DFT results

Ta$_{2}$Nb$_{2}$Ru$_{5}$Co (P$\bar{1}$, No. 2) / r2SCAN / density of states within about 0.4 eV of the Fermi energy 0.575 states/eV per atom / total energy minus that of the Cm configuration in which 80% of pairs are unlike -0.095 meV per atom
HfZrVTe$_{6}$ (R3, No. 146) / SCAN+rVV10 / density of states within about 0.2 eV of the Fermi energy 0.397 states/eV per atom / spin polarisation in the vicinity of the Fermi level 55.73 % / largest atomic spin magnetic moment 2.047 μ_B
Mn$_{6}$ZnSnN$_{2}$ (P4/mmm, No. 123), +3% strain applied along the [100] axis / r2SCAN / unit-cell parameter c 8.021 Å / density 6.770 g cm⁻³ / mean nearest-neighbour (NN) spacing 2.175 Å / shortest N–neighbor distance in the first coordination shell 1.977 Å / longest center-to-vertex distance in the N coordination polyhedron 2.074 Å / mean ε$_{trans}$ -0.671 %
Hg$_{4}$SSe$_{2}$Te (P4mm, No. 99) / WC / density of states within about 0.2 eV of the Fermi energy 0.508 states/eV per atom
Cd$_{3}$SnS$_{2}$Se$_{2}$ (Pmm2, No. 25) / MACE-MPA-0 (machine-learned potential) / volume per atom 23.3 Å³ per atom
AgCd$_{2}$AlSe$_{4}$ (Cm, No. 8) / mBJ (remark: doubtful) / reciprocal of the direction-averaged inverse hole effective mass 1.019 m₀
Cr2WCo5 (Cmmm) / r2SCAN (remark: doubtful) / volume per atom 11.7 Å³ per atom
LuBiC$_{3}$N$_{6}$ (R3, No. 146), +1% equibiaxial strain in (0001) / r2SCAN / strain energy per atom 0.530 meV per atom / ⟨σ$_{∥}$⟩ (tension positive) 0.848 GPa
Co$_{4}$PtNi (P$\bar{6}$m2, No. 187) / PBEsol (remark: without LO-TO splitting) / highest Γ-point phonon frequency 315 cm^-1
VPdPt (Fddd, No. 70) / r2SCAN / volume per atom 14.2 Å³ per atom
iron monoarsenide (I4$_{1}$md, No. 109) / PBEsol / net magnetic moment μ 0.66 μ_B/atom
RuCo$_{4}$Ga$_{3}$ (P4/mmm, No. 123) / SOGGA11 / density of states within about 0.2 eV of the Fermi energy 0.945 states/eV per atom / spin polarisation in the vicinity of the Fermi level 0.65 % / largest atomic spin magnetic moment 0.461 μ_B
MoReIrGe (F$\bar{4}$3m, No. 216) / OFR2 / formation energy 0.28 eV atom⁻¹
ordered Mg$_{0.125}$Hg$_{0.875}$O (Cm, No. 8) / r2SCAN / formation energy -0.58 eV atom⁻¹
Sr$_{2}$Ni$_{2}$SnSi$_{3}$ (Cm, No. 8) / HISS / volume per atom 19.4 Å³ per atom
W2S3Se (Cm), +1.2% biaxial strain in the (100) plane / GFN1-xTB (tight binding) (remark: doubtful: it relaxed to a cell whose proportions differ from the given one's by over 8%) / conduction-band effective mass 0.62 m₀
Ga$_{4}$AlInN$_{6}$ (Cmmm, No. 65) / HISS / volume per atom 9.6 Å³ per atom
Ga$_{2}$Te$_{2}$ClBr (P$\bar{1}$, No. 2), P$\bar{1}$ chemical order, 50% hetero-pairs / PET-OMat-S (machine-learned potential) (remark: doubtful: it includes the strain energy of another functional's geometry) / energy relative to the ordered Cm structure -0.171 meV per atom
KIn$_{2}$TiCl$_{6}$ (R3, No. 146), -3% strain applied along the [1$\bar{1}$00] axis / PBEsol / net magnetic moment μ 0.10 μ_B/atom
K2LiAg3V2O8 (P-4), -1% biaxial strain in the (001) plane / PBEsol / volume per atom 14.4 Å³ per atom
GaBr2 (C2/m), at 1.5 GPa / SOGGA11 / photon energy at which the absorption coefficient reaches 10 μm⁻¹ 3.387 eV / optical reflectance for 589 nm light 14.12 % / n(589 nm) 2.204 / imaginary part of the refractive index at 589 nm 0.000 / n(193 nm) 2.089 / imaginary part of the refractive index at 193 nm 1.072
CsCl$_{3}$ (R$\bar{3}$m, No. 166) / HSE06 (remark: doubtful) / reciprocal of the direction-averaged inverse hole effective mass 2.361 m₀
Nb$_{6}$Cr$_{2}$Sn (Imm2, No. 44), under biaxial strain of +3% in the (001) plane, other dimensions fixed / PBEsol / optical reflectance for 589 nm light 60.45 % / n(589 nm) 3.459 / imaginary part of the refractive index at 589 nm 3.886 / n(193 nm) 0.976 / imaginary part of the refractive index at 193 nm 2.514
Cd$_{5}$Zn$_{2}$Se$_{3}$Te$_{4}$ (Imm2, No. 44), in the Pb$_{5}$Zn$_{2}$Se$_{3}$Te$_{4}$ lattice / PBEsol / mean nearest-neighbour (NN) spacing 2.805 Å / ⟨d$_{NN}$⟩ (Cd site, 6-fold coordination) 3.083 Å
TiSiC2 (Pmm2) / PBEsol / volume per atom 11.1 Å³ per atom
B$_{3}$Sb$_{2}$As (P3m1, No. 156) / HSE12 / calculated smallest direct gap 2.026 eV / reciprocal of the direction-averaged inverse hole effective mass 0.213 m₀
NiAg$_{5}$In$_{4}$ (C2/m, No. 12), +1.2% equibiaxial strain in (001) / HSE06 / volume per atom 21.1 Å³ per atom
Nb$_{5}$WCo$_{4}$ (P4/mmm, No. 123) / PET-OMat-S (machine-learned potential) (remark: doubtful: it relaxed to a cell whose proportions differ from the given one's by over 8%) / lowest zone-centre optic mode frequency (negative when imaginary) 51.64 cm^-1
Nb$_{3}$MoRu$_{2}$ (P4/mmm, No. 123), under uniaxial strain of +1.5% in the [001] direction, other dimensions fixed / WC / optical reflectance for 589 nm light 65.34 % / n(589 nm) 4.091 / imaginary part of the refractive index at 589 nm 4.615 / n(193 nm) 0.848 / imaginary part of the refractive index at 193 nm 2.954
Ti$_{7}$Pb$_{4}$ (R$\bar{3}$m, No. 166) / HSE06 / density of states within about 0.4 eV of the Fermi energy 0.670 states/eV per atom
VNi2Ge (P21/m) / SCAN (remark: doubtful: it includes the strain energy of another functional's geometry) / formation energy -0.27 eV atom⁻¹
Al2PAs (Pmn21), +2.4% uniaxial strain along [010] / mBJ / calculated E$_{g}$ 2.08 eV